Calculated properties

PBE predicts that a neutral gallium-on-scandium antisite defect in ScGaAl2N4 (Cm) (32-site supercell, all Δμ = 0 relative to the elemental phases) (remark: doubtful: it includes the strain energy of another functional's geometry) has a formation energy of 1.93 eV.
r2SCAN gives Ga2Al2AsSb3 (R3m) a lattice constant a of 4.265 Å, a lattice constant c of 41.86 Å, a density of 4.786 g/cm³, a mean distance to the nearest neighbour of 2.582 Å and a mean distance from Al to its 4 nearest neighbours of 2.617 Å.
PBE0 gives Ca2HfSnO6 (I4/m) a computed band gap of 6.64 eV.
SevenNet-l3i5+D3(BJ) (machine-learned potential) predicts that SnSiGe2O8 (Immm) has a volume of 9.8 Å³ per atom.
PBEsol+D3(BJ) predicts that AgAl (100) (P2/m) (film 3.7 angstroms in thickness) has a work function of 4.04 eV.
r2SCAN predicts that a neutral vacant silicon site (site 2 of 2) in Si2GeN4 (P2_1/m) (28 atoms per supercell) has a mean outward shift of the defect site's first shell of neighbours of 0.092 Å and a largest shift of a host atom of 0.284 Å.
As measured, Cu2O (Pn-3m) has an electron affinity of 3.1 eV (approximate value). PBE gives Cu2O (111) (Pn-3m) (film 9.8 angstroms in thickness) an electron affinity of 4.34 eV.
AM05 gives a neutral vacant oxygen site (next to 2 Ge and 1 Si) in GeSiO4 (Cmmm) (24-site supercell, all Δμ = 0 relative to the elemental phases) (remark: doubtful: it includes the strain energy of another functional's geometry) a formation energy of 4.34 eV.
PBE gives a neutral Co-on-Al antisite in B2 CoAl (Pm-3m) (32-atom cell) a density of states within about 0.4 eV of the Fermi level of 0.602 states/eV per atom, a spin polarisation near the Fermi level of -10.43 % and a largest spin moment on one atom of 1.536 μB.
PET-OMat-S (machine-learned potential) gives InGaAl2Se5S (Pm) a transverse speed of sound in a polycrystal of 1.683 km/s and an elastic Debye temperature of 185.9 K.
PBE gives Al4P3Sb (Cm) a volume of 22.9 Å³ per atom.
r2SCAN predicts that a neutral vacant molybdenum site (next to 6 Mo and 2 Ta) in TaMo (R-3m) (Ta-rich case, periodic cell with 32 atoms) has a formation energy of 4.11 eV.
PBE predicts that Ga2PBi (11-20) (R3m) (film 6.3 angstroms in thickness) has an electron affinity of 4.55 eV.
r²SCAN+D4 predicts that a neutral vacant antimony site in BiSbTe3 (R3m) (35-site supercell, all Δμ = 0 relative to the elemental phases) (remark: doubtful: it includes the strain energy of another functional's geometry) has a formation energy of 1.49 eV.
Measurements on Na2NiAlF7 (phase not stated) find an ordered moment of 1.1 μB (for Ni, 4.2 K, neutron diffraction). r²SCANh gives weberite-type Na2NiAlF7 a computed widest gap near the Fermi level of 5.357 eV, a computed gap between filled and empty levels of 5.357 eV and a largest spin moment on one atom of 1.752 μB.
BLYP+D3(BJ) gives a nanosheet of In2SeS (R3m) (1 monolayer) a cleavage energy of 0.57 J/m².
PBE+D3 gives In3Sb3SeTe5S3 (Cm) a volume of 28.7 Å³ per atom.
PBEsol predicts that a neutral Li-on-S antisite (site 1 of 2) in LiGaS2 (Pna21) (32-atom cell, from the pure elements) has a formation energy of 2.14 eV.
PBE predicts that neutral oxygen in an interstitial position in ZrTaC2 (P4/mmm) ((001) biaxial strain ε = -1.6%, 32-atom cell, relative to the pure elements) has a formation energy of 1.93 eV.
PET-MAD-S 1.6 (machine-learned potential) gives Ta substituting for W in WMoTe4 (P-6m2) (under -1.6% of biaxial strain in the (0001) plane, 1 in 4) (remark: doubtful: it includes the strain energy of another functional's geometry) a substitution energy of -1.01 eV.
PBE gives Ag3CuSn2 (010) (Immm) (film 8.4 angstroms in thickness) a work function of 4.16 eV.
r²SCAN+D4 gives the (100) surface of SrAl4 (I4/mmm) (11.0 Å film) (remark: doubtful: it includes the strain energy of another functional's geometry) a surface energy of 0.94 J/m².
PBE+D3(BJ) predicts that a nanosheet of Bi2Te3 (R-3m) (number of layers: 3) has a cleavage energy of 0.46 J/m².
PBEsol gives a nanosheet of WMo2S3Se3 (Cm) (number of layers: 2) (remark: doubtful) an electron affinity of 3.84 eV.
PBE+D3 predicts that Ba4SrAl9 (R3m) (remark: doubtful: it includes the strain energy of another functional's geometry) has an energy of mixing from Sr5Al9 and Ba5Al9 in the R-3m structure of -3.258 meV/atom.
PBE+D3(BJ) predicts that a nanosheet of 1T-PtSe2 (number of layers: 3) has a cleavage energy of 0.73 J/m².
PBEsol gives the (001) surface of NbIrSi (Pnma) (3.6 Å film) a work function of 4.31 eV.
PBE gives a (110) surface slab of Mn2PdNi (film thickness ~8 Å, plane indexed on the ordered lattice, Co replacing the outermost Mn atoms) a work function of 4.70 eV.
HSE06@PBE predicts that SnSi3C4 (11-20) (P3m1) (film 8.0 angstroms in thickness) has a computed band gap of 1.04 eV.
LDA gives FeB-type TiSi (Pnma) a density of states within about 0.2 eV of the Fermi level of 0.294 states/eV per atom.
PBEsol gives neutral hydrogen in an interstitial position in Al2AsSb (P-4m2) (32-site supercell, all Δμ = 0 relative to the elemental phases) a formation energy of 1.60 eV.
revPBE gives a (100) film of CoAl6 (about 9 Å thick ({310} on the underlying cubic axes)) a density of states within about 0.2 eV of the Fermi level of 0.467 states/eV per atom.